{"compound": "gallium monoarsenide", "space_group": "F4̄3m", "system": "substitutional Au on the Ga site at the As core of the vacancy Frank partial, 1/3⟨111⟩ partial dislocation, line along ⟨110⟩, fault in the (111) plane, core configuration of lowest energy found, periodic images of the defect 16.0 Å apart along the line", "method": "r2SCAN", "dNN(Au) at the dislocation core, q = 0 [Å]": 2.44, "Löwdin Q(Au), core site, charge state 0 [e]": 0.53, "core-centre distance of the minimum-energy site, charge 0 [Å]": 0.7, "excess Voronoi volume of its most stable site in the clean dislocation core, for charge state 0 [%]": 2.6}
{"compound": "platinum", "space_group": "Fm3̄m", "system": "Pt-site Au impurity at the edge dislocation (b = 1/2⟨110⟩), 1/2⟨110⟩(111) slip system, dislocation line along ⟨112⟩, one defect every 9.6 Å along the dislocation", "method": "PBEsol", "dNN(Au) at the dislocation core [Å]": 2.69, "q_Löwdin(Au) at the dislocation core [e]": 0.39, "distance r from the core center, most stable site [Å]": 1.4, "ΔV/V (Voronoi) of its most favorable site in the clean core [%]": 8.3}